Computed values

We ran r²SCAN on an In atom (neighbours O at 2.07, 2.08, 2.10, 2.14 and 2.26 Å; nearest metal Zn at 2.96 Å; 5.43 Å from the defect) at an O vacancy holding one H (charge 0; as H on metal; the missing O was bonded to 1 In and 3 Zn; nearest metals Zn at 1.7 Å, Zn at 1.9 Å, Zn at 2.6 Å, In at 2.7 Å and Ga at 3.2 Å) in amorphous-phase InGaZnO4 (remark: not checked against measurements; a learned potential made the glass; this method's Ga and In couplings were 30 to 70% too small in two measured radicals; the isotropic part lacks core polarization; this form is never the stable one in HSE06) and found that its ¹¹⁵In Fermi contact hyperfine coupling is 122 MHz, its A_min(¹¹⁵In) (hyperfine principal value of smallest magnitude) is 120 MHz, its principal value of A(¹¹⁵In) with the second-largest magnitude is 121 MHz and its largest-magnitude principal value of the ¹¹⁵In hyperfine tensor is 125 MHz.